DFT results

Crystal, Space group, Theory, Formation energy [eV per atom]
Li2AgSn, F-43m, DFT (r2SCAN), -0.37
Ba2LuAlO5, P63/mmc, hybrid DFT (HSE06), -3.15
AgScSe2, Pccn, r2SCAN+rVV10, -1.26
LaY2O3Br3, Pmmn, DFT (r2SCAN), -3.24
cubic BaBiO3, Fm-3m, r2SCAN+rVV10, -2.05
PbLa2I2, R-3m, rev-vdW-DF2, -1.16
MoMn2FeB4, Pm, DFT (r2SCAN), -0.41
RbU2O6, Cmcm, DFT (r2SCAN), -3.21
filled skutterudite LaFe4As12, -, DFT (r2SCAN), -0.33
Ti2NiAl4Si2, I4/mmm, DFT (r2SCAN), -0.41
Be4In3Al5S16, P1, DFT (r2SCAN), -1.10
Rb2CrF4, Cmce, r2SCAN+U, -2.90
CsAg2F7, Cmce, DFT (r2SCAN), -1.54
Rb2TcBr6, Fm-3m, DFT (r2SCAN), -1.32
Cs2CaPdCl6, I4/mmm, DFT (PBE), -1.69
ScCrB4, Cmmm, DFT (PBE), -0.70